First-principles data

Formula, Space group, Theory, Formation energy from the elements [eV per atom]
SnPt2Rh, P4/mmm, MACE-MPA-0 (machine-learned potential), -0.38